DFT results

formula, space group, system, theory, remark, result
boron arsenide, "F-43m, no. 216", "relaxed [100] tensile loading at a fixed hydrostatic pressure of −2 GPa, stress and strain measured from equilibrium at that pressure", r²SCAN, -, minimum eigenvalue of the acoustic tensor at 27.5% tensile strain 3.4 GPa
TaAl3, I4/mmm, "D022 structure, under a constant hydrostatic tension of 2 GPa, in tension along [100], other stresses relaxed, stress and strain counted from the hydrostatic state", r²SCAN, -, minimum eigenvalue of the acoustic tensor at 10% tensile strain 43.2 GPa; minimum eigenvalue of the acoustic tensor at 12.5% tensile strain 24.1 GPa
scandium trialuminide, "Pm-3m, no. 221", "Cu3Au-type (L1_2), tensile loading in the [211] direction, zero transverse and shear stresses", r²SCAN, past the first instability in r2SCAN, minimum eigenvalue of the acoustic tensor at 17.5% tensile strain 16.5 GPa; minimum eigenvalue of the acoustic tensor at 20% tensile strain 11.6 GPa
GaN, F-43m, "in shear on (111) along [1-10], other stresses relaxed", r²SCAN, -, minimum acoustic wave modulus ρv_min² (35% shear strain) 7.8 GPa